Relaxed structures from a DFT study of interstitial H near the interface of amorphous Al2O3 on β-Ga2O3(-201)

They can include metastable forms and reference structures, such as a clean host or a free molecule. Learned potentials proposed many of the starting structures, and made any amorphous part.

A periodic cell (Al48Ga60HO162, net moment 1 μB), relaxed in r2SCAN:
271
Lattice="10.5862 0 0 0.3246 10.5813 0 0 0 25.3893" pbc="T T T"
Al 0.46 9.935 0.027
Ga 5.969 8.683 0.121
Ga 3.679 6.659 0.212
Ga 9.877 2.255 0.342
Ga 7.828 0.146 0.414
Ga 1.689 4.236 0.442
O 3.379 4.857 0.811
O 5.447 6.944 0.777
O 7.603 9.079 1.03
O 0.982 2.672 1.081
O 6.206 4.02 1.148
O 0.398 5.517 1.063
O 4.762 9.955 1.093
O 9.589 0.471 1.173
O 3.879 1.912 1.229
O 8.388 6.137 1.151
O 6.652 1.436 1.254
O 2.608 7.695 1.272
O 10.487 8.495 1.302
O 1.846 10.432 1.308
O 8.812 3.387 1.399
Ga 6.458 5.885 2.011
Ga 4.34 3.763 2.076
Ga 2.077 1.603 2.227
Ga 1.039 7.188 2.236
Ga 8.69 8.026 2.181
Ga 3.212 9.277 2.158
Ga 5.067 0.793 2.41
Ga 7.27 2.9 2.472
Ga 9.383 4.949 2.467
Ga 10.842 10.115 2.627
O 4.941 5.309 3.119
O 7.121 7.361 3.148
O 2.763 3.213 3.154
O 3.318 0.387 3.292
O 5.503 2.527 3.321
O 7.666 4.641 3.345
O 9.894 6.716 3.253
O 2.071 6.034 3.42
O 4.286 8.192 3.409
O 1.492 8.832 3.397
O 9.257 9.45 3.45
O 0.627 1.081 3.484
O 6.451 10.261 3.507
O 8.322 1.772 3.598
O 10.518 3.936 3.569
Ga 3.785 6.497 3.945
Ga 5.987 8.536 4.009
Ga 7.791 0.105 4.149
Ga 10.008 2.27 4.144
Ga 1.661 4.361 4.066
Ga 3.198 0.53 5.149
Ga 9.752 6.882 5.125
Ga 5.368 2.662 5.176
Ga 7.552 4.785 5.189
Ga 1.386 8.954 5.236
O 4.894 0.977 5.733
O 7.061 3.102 5.749
O 9.252 5.213 5.746
O 0.843 7.286 5.747
O 3.065 9.445 5.757
O 4.212 3.851 5.929
O 1.48 4.494 5.934
O 6.406 5.98 5.933
O 3.661 6.617 5.855
O 8.606 8.067 5.937
O 5.861 8.729 5.896
O 7.684 0.278 5.997
O 2.057 1.724 5.954
O 9.858 2.4 6
O 10.795 10.171 5.963
Ga 4.84 5.401 6.914
Ga 7.048 7.51 6.94
Ga 4.103 8.363 6.934
Ga 0.513 1.132 6.963
Ga 8.102 2.035 6.974
Ga 2.666 3.264 6.958
Ga 10.278 4.147 6.997
Ga 1.895 6.236 6.95
Ga 9.242 9.585 6.964
Ga 6.257 10.499 6.981
O 9.333 0.767 7.987
O 6.565 1.478 8.043
O 0.902 2.902 7.998
O 3.1 5.025 7.977
O 0.346 5.659 8.02
O 5.284 7.138 7.965
O 2.542 7.772 7.961
O 7.467 9.253 7.991
O 4.723 9.9 7.994
O 8.699 3.557 8.059
O 1.531 0.069 8.232
O 3.691 2.199 8.21
O 5.867 4.354 8.204
O 8.085 6.466 8.215
O 10.275 8.542 8.233
Ga 3.234 0.506 8.769
Ga 5.36 2.677 8.758
Ga 7.551 4.819 8.772
Ga 9.786 6.862 8.801
Ga 1.403 8.947 8.776
H 7.78 2.431 9.706
Ga 9.358 0.754 9.818
Ga 2.982 5.163 9.839
Ga 5.17 7.263 9.825
Ga 7.342 9.373 9.848
Ga 0.792 3.061 9.852
O 0.355 1.362 10.441
O 2.496 3.481 10.413
O 4.674 5.597 10.431
O 6.859 7.693 10.428
O 9.043 9.771 10.45
O 8.104 2.058 10.542
O 5.871 0.001 10.633
O 3.139 0.647 10.641
O 5.336 2.775 10.648
O 4.006 8.444 10.613
O 1.262 9.094 10.645
O 10.22 4.244 10.655
O 7.478 4.868 10.666
O 1.835 6.35 10.66
O 9.666 6.984 10.678
Ga 4.644 9.968 11.619
Ga 1.385 0.271 11.658
Ga 6.407 1.518 11.722
Ga 3.521 2.421 11.664
Ga 5.699 4.541 11.687
Ga 0.288 5.777 11.682
Ga 7.887 6.659 11.709
Ga 2.47 7.871 11.663
Ga 10.103 8.716 11.697
Ga 8.699 3.761 11.751
O 10.721 10.281 12.644
O 4.729 1.183 12.736
O 2 1.809 12.665
O 6.966 3.269 12.721
O 4.147 3.955 12.667
O 6.337 6.059 12.707
O 8.536 8.174 12.693
O 2.889 9.605 12.681
O 7.545 0.459 12.808
O 9.717 2.567 12.805
O 9.118 5.423 12.794
O 0.696 7.529 12.8
O 5.69 8.915 12.837
O 1.306 4.683 12.86
O 3.473 6.846 12.951
Ga 9.238 0.894 13.368
Ga 0.825 3.004 13.393
Ga 7.373 9.365 13.418
Ga 2.981 5.15 13.461
Ga 5.172 7.27 13.468
Al 4.662 1.212 14.542
Al 6.893 3.379 14.536
Al 2.796 9.731 14.452
Al 9.142 5.505 14.621
Al 0.57 7.643 14.616
O 4.453 10.151 14.947
O 6.3 1.758 14.989
O 1.297 0.249 15.15
O 8.551 3.875 15.065
O 0.193 5.975 15.125
O 9.086 0.985 15.194
O 0.73 2.917 15.219
O 5.674 4.529 15.206
O 2.171 8.236 15.173
O 2.887 5.052 15.271
O 8.014 6.684 15.326
O 5.338 7.376 15.316
O 7.267 9.505 15.256
O 3.523 2.313 15.366
O 9.99 8.758 15.406
Al 6.434 6.072 15.925
Al 1.851 1.72 16.017
Al 7.304 0.68 16.123
Al 4.064 3.9 16.105
Al 9.642 2.737 16.219
Al 5.563 9.058 16.169
Al 10.502 10.357 16.184
Al 8.461 8.3 16.435
Al 1.363 5.16 16.453
Al 2.344 8.313 16.983
O 5.64 0.141 17.055
O 0.109 1.381 17.128
O 7.968 2.269 17.055
O 10.477 4.179 17.187
O 8.722 10.208 17.24
O 1.504 6.784 17.348
O 6.75 8.091 17.341
O 3.953 9.053 17.263
O 2.646 4.171 17.434
O 6.931 5.25 17.397
O 1.04 9.465 17.458
O 2.604 1.04 17.552
O 5.093 3.515 17.665
O 9.31 7.191 17.706
Al 4.092 0.146 17.921
Al 6.974 3.404 18.095
Al 1.076 0.434 18.296
Al 8.211 5.94 18.369
Al 3.809 4.112 18.728
Al 0.327 7.418 18.695
Al 7.794 0.531 18.828
Al 10.218 4.1 18.922
O 8.464 4.249 18.986
Al 6.625 8.268 19.118
O 6.625 1.908 19.165
O 10.704 5.742 19.557
O 2.103 7.905 19.616
O 4.37 0.44 19.667
O 4.173 5.56 19.657
O 7.48 6.803 19.723
O 4.92 8.337 19.71
O 7.544 9.629 19.71
O 9.15 0.685 19.887
O 0.468 2.866 19.855
O 10.298 8.582 19.923
O 1.171 0.167 19.962
O 3.486 2.932 20.001
Al 3.606 7.173 20.115
Al 5.215 2.061 20.279
Al 1.94 3.063 20.824
Al 4.411 9.71 20.798
Al 10.53 1.27 20.908
Al 1.229 9.098 20.855
Al 9.057 9.6 20.873
O 5.814 3.716 20.962
Al 5.03 5.295 21.338
Al 0.326 5.817 21.307
Al 7.986 6.493 21.399
O 1.665 4.655 21.669
O 9.24 5.235 21.833
O 4.087 6.857 21.798
O 2.914 9.42 21.768
O 8.643 8.03 21.927
O 10.599 10.235 21.922
O 5.396 1.47 21.973
O 1.571 1.818 21.957
O 0.905 7.324 21.995
O 6.406 6.234 22.076
O 5.548 9.311 22.079
O 9.496 2.207 22.232
O 8.143 10.552 22.312
Al 6.16 0.064 22.745
Al 5.607 3.13 22.761
O 4.288 4.401 22.76
Al 5.482 7.639 22.827
Al 8.89 3.731 22.894
Al 9.258 0.645 23.217
Al 2.649 4.754 23.172
O 7.192 3.7 23.485
Al 3.101 9.407 23.56
Al 1.737 1.715 23.682
Al 0.978 7.368 23.731
Al 8.624 8.284 23.679
O 6.916 7.958 23.991
O 3.055 0.527 24.099
O 2.061 3.402 24.151
O 2.192 6.13 24.207
O 9.866 7.035 24.234
O 4.266 8.156 24.183
O 1.522 8.95 24.258
O 0.235 1.023 24.356
O 5.272 2.414 24.404
O 9.755 4.143 24.401
O 9.41 9.724 24.4
O 6.2 10.495 24.497
O 8.259 1.668 24.668
Al 4.49 0.968 25.143
Al 6.821 2.879 25.144
Al 9.582 5.652 25.291

A periodic cell (Al48Ga60HO162, charge +1), relaxed in r2SCAN:
271
Lattice="10.5862 0 0 0.3246 10.5813 0 0 0 25.3893" pbc="T T T"
Al 0.464 9.947 0.025
Ga 5.973 8.686 0.122
Ga 3.678 6.668 0.209
Ga 9.882 2.268 0.342
Ga 7.832 0.147 0.418
Ga 1.69 4.247 0.436
O 3.377 4.866 0.832
O 5.446 6.949 0.795
O 0.986 2.686 1.097
O 0.396 5.525 1.083
O 7.6 9.086 1.056
O 4.768 9.955 1.114
O 9.594 0.477 1.187
O 3.885 1.917 1.242
O 6.212 4.021 1.165
O 8.386 6.132 1.171
O 6.656 1.429 1.284
O 2.612 7.695 1.292
O 10.485 8.499 1.322
O 1.853 10.435 1.318
O 8.825 3.382 1.435
Ga 6.458 5.884 2.012
Ga 4.342 3.766 2.08
Ga 2.085 1.607 2.223
Ga 1.039 7.188 2.242
Ga 8.695 8.028 2.185
Ga 3.216 9.281 2.159
Ga 5.079 0.791 2.412
Ga 7.276 2.896 2.48
Ga 9.382 4.95 2.482
Ga 10.843 10.114 2.627
O 4.945 5.31 3.135
O 2.775 3.21 3.178
O 7.13 7.353 3.162
O 3.327 0.392 3.302
O 5.51 2.528 3.34
O 9.891 6.721 3.268
O 7.67 4.626 3.377
O 2.069 6.042 3.437
O 4.286 8.198 3.424
O 1.488 8.839 3.414
O 0.64 1.074 3.495
O 9.262 9.452 3.479
O 6.451 10.267 3.545
O 8.321 1.779 3.638
O 10.524 3.942 3.586
Ga 3.785 6.503 3.94
Ga 5.993 8.531 3.988
Ga 10.023 2.268 4.13
Ga 1.666 4.364 4.061
Ga 7.799 0.108 4.167
Ga 3.189 0.532 5.147
Ga 9.745 6.899 5.132
Ga 5.366 2.664 5.18
Ga 7.561 4.764 5.216
Ga 1.369 8.972 5.247
O 9.259 5.224 5.745
O 4.887 0.984 5.752
O 7.049 3.084 5.813
O 0.837 7.299 5.756
O 3.056 9.449 5.761
O 4.221 3.857 5.941
O 1.489 4.506 5.934
O 6.412 5.971 5.937
O 3.662 6.624 5.861
O 5.866 8.704 5.886
O 7.651 0.301 6.031
O 2.06 1.729 5.956
O 9.885 2.396 5.99
O 8.601 8.078 5.964
O 10.778 10.184 5.999
Ga 4.843 5.414 6.917
Ga 4.078 8.351 6.941
Ga 6.224 10.393 6.877
Ga 0.522 1.142 6.986
Ga 8.183 2.05 6.962
Ga 2.661 3.275 6.952
Ga 10.299 4.167 6.988
Ga 1.896 6.247 6.953
Ga 7.061 7.477 6.964
Ga 9.234 9.594 7.015
O 9.282 0.793 8.026
O 0.914 2.908 7.99
O 8.734 3.577 8.006
O 3.114 5.035 7.985
O 0.362 5.666 8.017
O 5.287 7.145 7.968
O 2.53 7.781 7.968
O 7.456 9.269 8.008
O 4.719 9.9 7.963
O 6.481 1.498 8.124
O 1.545 0.069 8.218
O 3.692 2.202 8.185
O 5.902 4.371 8.189
O 8.098 6.433 8.221
O 10.277 8.53 8.232
Ga 3.245 0.506 8.759
Ga 5.255 2.82 8.837
Ga 7.595 4.769 8.813
Ga 9.794 6.852 8.809
Ga 1.39 8.965 8.786
H 6.71 1.049 8.957
Ga 5.178 7.256 9.839
Ga 9.249 0.903 9.901
Ga 0.81 3.061 9.854
Ga 2.974 5.184 9.858
Ga 7.394 9.314 9.892
O 0.353 1.365 10.405
O 2.517 3.483 10.39
O 4.681 5.586 10.422
O 6.876 7.656 10.424
O 9.079 9.795 10.419
O 5.922 0.03 10.552
O 3.157 0.654 10.616
O 8.04 2.103 10.606
O 10.225 4.249 10.619
O 4.027 8.462 10.601
O 1.278 9.104 10.639
O 5.296 2.798 10.672
O 7.479 4.886 10.673
O 1.828 6.367 10.656
O 9.678 6.994 10.668
Ga 1.38 0.286 11.643
Ga 4.671 10.005 11.608
Ga 6.503 1.549 11.688
Ga 3.538 2.433 11.681
Ga 8.682 3.66 11.654
Ga 5.705 4.552 11.732
Ga 0.271 5.774 11.692
Ga 7.911 6.628 11.73
Ga 2.476 7.891 11.665
Ga 10.112 8.736 11.69
O 2.003 1.822 12.639
O 10.726 10.299 12.628
O 4.761 1.176 12.701
O 6.943 3.296 12.734
O 4.138 3.973 12.677
O 6.336 6.08 12.709
O 8.54 8.182 12.664
O 2.9 9.623 12.664
O 7.55 0.445 12.828
O 9.732 2.579 12.812
O 1.32 4.685 12.838
O 9.132 5.416 12.771
O 0.702 7.544 12.79
O 5.715 8.928 12.797
O 3.484 6.858 12.932
Ga 9.241 0.907 13.367
Ga 0.833 3.014 13.398
Ga 7.388 9.359 13.432
Ga 2.977 5.172 13.47
Ga 5.175 7.299 13.464
Al 2.805 9.742 14.441
Al 4.682 1.213 14.521
Al 6.902 3.386 14.545
Al 9.151 5.502 14.604
Al 0.576 7.65 14.613
O 4.47 10.152 14.925
O 6.312 1.761 14.985
O 1.31 0.262 15.138
O 8.563 3.878 15.063
O 0.204 5.978 15.11
O 9.098 0.992 15.192
O 0.75 2.931 15.22
O 5.68 4.538 15.203
O 2.18 8.244 15.16
O 3.539 2.317 15.347
O 2.894 5.064 15.272
O 8.023 6.688 15.308
O 5.348 7.389 15.304
O 7.276 9.501 15.261
O 9.996 8.766 15.399
Al 6.444 6.082 15.921
Al 1.868 1.728 16.013
Al 7.313 0.688 16.125
Al 4.075 3.904 16.1
Al 9.651 2.744 16.22
Al 5.571 9.064 16.171
Al 10.509 10.364 16.184
Al 8.47 8.303 16.435
Al 1.368 5.162 16.453
Al 2.352 8.319 16.972
O 5.65 0.144 17.054
O 0.12 1.388 17.125
O 7.975 2.274 17.054
O 10.483 4.185 17.187
O 8.73 10.213 17.241
O 1.51 6.791 17.343
O 6.754 8.087 17.338
O 3.961 9.06 17.255
O 2.654 4.169 17.427
O 6.942 5.253 17.39
O 2.617 1.048 17.548
O 1.052 9.473 17.451
O 5.101 3.52 17.662
O 9.318 7.195 17.703
Al 4.104 0.152 17.921
Al 6.98 3.408 18.093
Al 1.09 0.441 18.291
Al 8.219 5.943 18.366
Al 3.815 4.113 18.725
Al 0.334 7.42 18.694
Al 7.795 0.533 18.831
Al 10.222 4.103 18.922
O 8.468 4.253 18.988
Al 6.628 8.266 19.116
O 6.629 1.912 19.166
O 10.707 5.745 19.558
O 2.107 7.906 19.622
O 4.376 0.441 19.671
O 4.177 5.559 19.663
O 7.486 6.803 19.723
O 4.925 8.337 19.716
O 7.545 9.629 19.712
O 9.145 0.686 19.899
O 0.469 2.869 19.86
O 10.304 8.585 19.925
O 1.171 0.173 19.959
O 3.493 2.935 20.002
Al 3.609 7.173 20.117
Al 5.22 2.063 20.282
Al 1.945 3.065 20.821
Al 4.415 9.71 20.799
Al 10.532 1.274 20.906
Al 1.234 9.104 20.85
Al 9.06 9.6 20.87
O 5.82 3.717 20.973
Al 5.034 5.296 21.34
Al 0.332 5.819 21.306
Al 7.991 6.492 21.397
O 1.669 4.656 21.672
O 9.247 5.237 21.845
O 4.088 6.858 21.806
O 2.915 9.425 21.772
O 8.648 8.03 21.928
O 10.604 10.238 21.928
O 5.401 1.473 21.983
O 1.575 1.822 21.959
O 0.909 7.322 22.004
O 6.411 6.238 22.08
O 5.541 9.315 22.095
O 9.499 2.209 22.245
O 8.145 10.543 22.329
Al 6.16 0.066 22.752
Al 5.612 3.136 22.763
O 4.295 4.408 22.771
Al 5.485 7.638 22.828
Al 8.896 3.737 22.9
Al 9.264 0.645 23.214
Al 2.653 4.759 23.17
O 7.197 3.707 23.495
Al 3.103 9.408 23.559
Al 1.74 1.719 23.68
Al 0.978 7.37 23.736
Al 8.627 8.294 23.674
O 6.919 7.962 24.001
O 3.056 0.529 24.109
O 2.064 3.406 24.157
O 2.19 6.127 24.225
O 9.866 7.043 24.249
O 4.267 8.153 24.198
O 1.526 8.951 24.271
O 0.239 1.03 24.368
O 5.275 2.422 24.415
O 9.753 4.139 24.426
O 9.411 9.73 24.415
O 6.203 10.5 24.513
O 8.258 1.678 24.692
Al 4.49 0.977 25.143
Al 6.824 2.888 25.142
Al 9.582 5.66 25.301

A periodic cell (Al48Ga60HO162, charge -1), relaxed in r2SCAN:
271
Lattice="10.5862 0 0 0.3246 10.5813 0 0 0 25.3893" pbc="T T T"
Al 0.458 9.922 0.032
Ga 5.966 8.675 0.124
Ga 3.678 6.646 0.218
Ga 9.875 2.241 0.347
Ga 7.825 0.138 0.417
Ga 1.689 4.221 0.453
O 3.382 4.843 0.8
O 5.448 6.933 0.767
O 7.606 9.066 1.018
O 0.98 2.653 1.072
O 6.203 4.011 1.144
O 0.401 5.506 1.054
O 8.388 6.126 1.143
O 4.761 9.947 1.084
O 9.586 0.461 1.169
O 6.65 1.43 1.243
O 3.877 1.901 1.226
O 2.604 7.689 1.262
O 10.487 8.488 1.294
O 1.843 10.421 1.302
O 8.801 3.38 1.382
Ga 6.456 5.875 2.011
Ga 4.34 3.753 2.078
Ga 2.075 1.592 2.23
Ga 1.038 7.18 2.239
Ga 8.688 8.017 2.182
Ga 3.209 9.266 2.161
Ga 5.061 0.784 2.415
Ga 7.267 2.892 2.475
Ga 9.378 4.941 2.469
Ga 10.839 10.106 2.631
O 2.756 3.208 3.14
O 4.938 5.301 3.11
O 7.117 7.353 3.137
O 9.893 6.708 3.246
O 3.314 0.375 3.289
O 5.5 2.516 3.318
O 7.663 4.632 3.34
O 2.072 6.023 3.411
O 4.286 8.18 3.4
O 1.492 8.822 3.394
O 9.253 9.442 3.441
O 0.624 1.073 3.478
O 6.452 10.247 3.495
O 8.323 1.759 3.587
O 10.518 3.922 3.556
Ga 3.785 6.486 3.953
Ga 5.985 8.524 4.015
Ga 1.659 4.352 4.071
Ga 7.788 0.095 4.155
Ga 10.006 2.261 4.152
Ga 9.747 6.873 5.126
Ga 3.195 0.52 5.152
Ga 5.364 2.653 5.179
Ga 7.548 4.776 5.192
Ga 1.383 8.944 5.239
O 4.894 0.964 5.728
O 7.061 3.089 5.745
O 9.251 5.201 5.741
O 0.842 7.274 5.744
O 3.064 9.434 5.754
O 4.205 3.844 5.923
O 1.474 4.486 5.936
O 6.4 5.974 5.928
O 3.656 6.61 5.859
O 8.601 8.06 5.934
O 5.857 8.721 5.898
O 7.681 0.27 5.999
O 2.052 1.717 5.951
O 9.854 2.391 6.002
O 10.791 10.163 5.959
Ga 4.837 5.391 6.916
Ga 7.045 7.501 6.943
Ga 4.098 8.355 6.942
Ga 0.51 1.122 6.966
Ga 8.098 2.026 6.982
Ga 2.663 3.255 6.961
Ga 10.274 4.138 7.004
Ga 1.889 6.227 6.958
Ga 9.239 9.576 6.966
Ga 6.253 10.49 6.988
O 9.33 0.757 7.989
O 6.561 1.467 8.048
O 0.9 2.891 8.002
O 3.097 5.015 7.981
O 0.343 5.651 8.026
O 5.281 7.128 7.97
O 2.538 7.763 7.968
O 7.465 9.242 7.995
O 4.718 9.89 8
O 8.697 3.548 8.065
O 1.525 0.062 8.239
O 3.687 2.192 8.215
O 5.861 4.346 8.208
O 8.079 6.457 8.221
O 10.269 8.535 8.241
Ga 3.23 0.498 8.777
Ga 5.358 2.669 8.767
Ga 7.547 4.808 8.782
Ga 9.781 6.853 8.809
Ga 1.398 8.939 8.785
H 7.774 2.434 9.722
Ga 9.353 0.747 9.821
Ga 2.979 5.153 9.843
Ga 5.168 7.253 9.828
Ga 0.788 3.051 9.855
Ga 7.34 9.364 9.851
O 2.49 3.473 10.431
O 4.668 5.59 10.448
O 6.854 7.686 10.446
O 0.347 1.355 10.46
O 9.037 9.765 10.469
O 8.098 2.054 10.557
O 4.004 8.433 10.627
O 6.194 10.572 10.647
O 3.134 0.639 10.654
O 5.327 2.768 10.663
O 10.218 4.233 10.671
O 7.472 4.864 10.683
O 1.833 6.339 10.675
O 9.661 6.976 10.692
O 1.257 9.086 10.659
Ga 4.641 9.958 11.623
Ga 1.381 0.261 11.667
Ga 6.404 1.509 11.727
Ga 3.519 2.412 11.674
Ga 5.695 4.533 11.698
Ga 0.285 5.766 11.688
Ga 7.884 6.649 11.719
Ga 2.467 7.862 11.669
Ga 10.1 8.706 11.706
Ga 8.695 3.751 11.757
O 2 1.796 12.688
O 6.962 3.26 12.737
O 4.146 3.943 12.69
O 6.336 6.048 12.732
O 8.536 8.161 12.714
O 2.887 9.596 12.694
O 10.722 10.267 12.668
O 7.537 0.454 12.828
O 4.728 1.174 12.751
O 9.709 2.562 12.828
O 9.115 5.411 12.811
O 0.692 7.519 12.814
O 1.298 4.678 12.882
O 5.681 8.912 12.858
O 3.465 6.841 12.971
Ga 9.235 0.883 13.373
Ga 0.822 2.994 13.399
Ga 7.369 9.355 13.421
Ga 2.977 5.141 13.469
Ga 5.167 7.261 13.476
Al 4.659 1.205 14.549
Al 6.887 3.371 14.543
Al 2.792 9.723 14.459
Al 9.139 5.494 14.63
Al 0.566 7.634 14.621
O 6.295 1.752 15.01
O 4.446 10.147 14.968
O 8.543 3.867 15.089
O 0.188 5.969 15.143
O 1.293 0.237 15.169
O 9.083 0.979 15.206
O 0.728 2.908 15.232
O 5.669 4.518 15.223
O 2.166 8.228 15.185
O 2.882 5.045 15.284
O 8.012 6.673 15.344
O 5.333 7.367 15.331
O 7.264 9.495 15.267
O 3.521 2.304 15.382
O 9.988 8.748 15.419
Al 6.428 6.062 15.933
Al 1.849 1.712 16.026
Al 7.304 0.667 16.127
Al 4.06 3.893 16.113
Al 9.64 2.725 16.227
Al 5.562 9.048 16.176
Al 10.5 10.347 16.19
Al 8.458 8.29 16.439
Al 1.359 5.15 16.459
Al 2.341 8.303 16.989
O 5.641 0.128 17.072
O 0.105 1.371 17.141
O 7.97 2.251 17.079
O 10.474 4.17 17.197
O 8.723 10.196 17.247
O 3.949 9.043 17.275
O 2.641 4.161 17.446
O 6.922 5.242 17.41
O 1.505 6.774 17.36
O 6.749 8.082 17.351
O 1.036 9.451 17.47
O 2.6 1.03 17.562
O 5.089 3.504 17.677
O 9.309 7.183 17.716
Al 4.089 0.135 17.926
Al 6.97 3.396 18.104
Al 1.073 0.422 18.303
Al 8.206 5.936 18.375
Al 3.805 4.104 18.736
Al 0.325 7.413 18.7
Al 7.796 0.532 18.826
Al 10.215 4.096 18.93
O 8.461 4.246 18.995
Al 6.625 8.267 19.124
O 6.623 1.903 19.177
O 10.704 5.737 19.564
O 2.102 7.899 19.624
O 4.365 0.434 19.672
O 4.17 5.554 19.661
O 7.478 6.8 19.73
O 4.92 8.332 19.713
O 7.545 9.628 19.712
O 9.152 0.681 19.885
O 0.466 2.863 19.862
O 10.296 8.577 19.927
O 1.172 0.16 19.969
O 3.482 2.926 20.011
Al 3.606 7.168 20.118
Al 5.21 2.055 20.284
Al 1.936 3.058 20.832
Al 4.41 9.704 20.802
Al 10.529 1.264 20.913
Al 1.227 9.09 20.863
Al 9.055 9.598 20.876
O 5.811 3.711 20.964
Al 5.028 5.289 21.343
Al 0.325 5.812 21.313
Al 7.984 6.489 21.404
O 1.663 4.65 21.674
O 9.237 5.229 21.832
O 4.088 6.852 21.799
O 2.914 9.414 21.772
O 8.641 8.027 21.931
O 10.597 10.228 21.922
O 5.392 1.464 21.975
O 1.569 1.811 21.962
O 0.902 7.321 21.997
O 6.404 6.227 22.079
O 5.554 9.304 22.074
O 9.494 2.2 22.229
O 8.143 10.553 22.305
Al 6.161 0.059 22.744
Al 5.606 3.123 22.767
O 4.286 4.394 22.761
Al 5.481 7.635 22.831
Al 8.888 3.723 22.894
Al 9.255 0.639 23.222
Al 2.647 4.746 23.18
O 7.191 3.691 23.484
Al 3.1 9.402 23.565
Al 1.736 1.707 23.689
Al 0.978 7.361 23.735
Al 8.624 8.273 23.687
O 6.915 7.95 23.989
O 3.057 0.522 24.097
O 2.061 3.393 24.152
O 2.194 6.129 24.2
O 9.865 7.024 24.231
O 4.267 8.155 24.177
O 1.52 8.945 24.254
O 0.233 1.012 24.352
O 5.273 2.404 24.404
O 9.758 4.137 24.39
O 9.41 9.714 24.394
O 6.2 10.486 24.492
O 8.26 1.655 24.659
Al 4.493 0.956 25.148
Al 6.822 2.868 25.152
Al 9.584 5.639 25.291
